Computed values

Calculations on a C atom (in C7H9Ru; bonded to 3 C and Ru) of the adsorbed product of the step O-H* + Ru(EtCp)(dmpd) → O-Ru(EtCp)* + Hdmpd (dmpd = 2,4-dimethylpentadienyl) on hydroxyl-covered monoclinic HfO2(-111) with OH densities of 2.3 nm⁻² (terminal) and 2.3 nm⁻² (bridging) (θ = 0.76 nm⁻²) with PBEsol ΔSCF on r2SCAN+rVV10 geometries (remark: its lab check passed, but had no case like this; the product may have lower forms) yield a C 1s core ionization energy (relative to the vacuum level of the surface with no adsorbate, calibrated using one experimental peak) of 290.26 eV. With transition-state theory on r2SCAN+rVV10, we obtain for one CO molecule in organosilicate glass (SiCOH) with one methyl group to three Si (modelled as Si30C10O55H30) (at one cell's bottleneck, in a ring of 11 Si and 11 O atoms, centred 1.73 Å from the nearest atom of the undisturbed glass, closest contact O to H 2.29 Å) (remark: not checked against measurements; the glass is a bond-switching model; uncertain by an order of magnitude or more; a real film may be far more permeable) a common logarithm of that cell's permeation coefficient in mol/(m s Pa) for a dilute gas at 25 °C of -24.6, a common logarithm of that cell's permeation coefficient in mol/(m s Pa) for a dilute gas at 200 °C of -21.1 and a common logarithm of that cell's permeation coefficient in mol/(m s Pa) for a dilute gas at 400 °C of -19.2. With r2SCAN+rVV10//rev-vdW-DF2, we obtain for SiCl2(a) → SiCl(a) + Cl(a) on CoSi(100)-Co/Si (remark: the same calculation in rev-vdW-DF2 missed its lab check; the saddle has no imaginary mode on a rigid slab; the slab's lower magnetic state isn't used) an intrinsic activation energy of the surface step, from the adsorbed reactant of 0.23 eV and a transition-state energy referenced to the vapour-phase reactant of -2.66 eV. Calculations on gaseous Co(CH3N(CH2)CH2CH2N(CH3)CH3)Cl2 with ωB97M-V//ωB97X-D3(BJ) (remark: spin-contaminated) yield a ground-state spin multiplicity (2S+1) of 3. Calculations on the reaction O-H* + Ru(chd)(CO)3 → O-Ru(CO)3(chd·H)* (Ru(chd)(CO)3 = tricarbonyl(1,3-cyclohexadiene)ruthenium) at a full inhibitor layer of butylphosphonic acid (bound by BuPO3H2 + OH* → PC4H10O3* + H2O; 0.7 per nm²) on methylated amorphous SiO2 with 2.8 Si-CH3/nm² and 1.4 OH/nm² (model of SiOCH) (supercell area of 1.45 nm²) with ωB97M-V//r2SCAN+rVV10 (remark: not checked against measurements; one patch of a glass that a learned potential made; the slab may have a lower form) yield an adsorbed-product state energy with respect to the isolated reactants of 1.51 eV. With HSE06 at r2SCAN's lattice, we obtain for P on C's site next to interstitial C in 4H-SiC [P63mc] (4H polytype, charge -1, C1 symmetry) a d(C–C) at the defect of 1.462 angstrom. Calculations on the reaction H2O(g) → OH* + H* (dissociative adsorption; OH goes to the Si atom and H to the Ge atom) at the two atoms of one dimer (bare Si and bare Ge) on clean Si(001)-(2×1) surface (surface supercell of 2.36 nm²) with transition-state theory on HSE06-D3(BJ)//r2SCAN+rVV10 (remark: r2SCAN+rVV10 missed its lab check on barriers) yield a log₁₀ of the rate of crossing the barrier from the gas, per free site, in s⁻¹, at p = 1 Torr and T = 400 °C of 4.0, a log₁₀ of the rate of crossing the barrier from the gas, per free site, in s⁻¹, at p = 1 Torr and T = 600 °C of 3.6, a log₁₀ of the rate of crossing the barrier from the gas, per free site, in s⁻¹, at p = 1 Torr and T = 800 °C of 3.4, a log₁₀ of the rate of crossing the barrier from the gas, per free site, in s⁻¹, at p = 1 Torr and T = 1000 °C of 3.3, a log10(k/s⁻¹) from the adsorbed state at 400 °C of 8.6 and a log10(k/s⁻¹) from the adsorbed state at 600 °C of 9.5. Calculations on cyclo-CCCH(O)CHCHCH adsorbed on Mo(110) with RPBE//rev-vdW-DF2 (remark: the same calculation in rev-vdW-DF2 missed its lab check) yield a reaction energy to form it from the gases H2O, CH4 and H2 of 7.43 eV.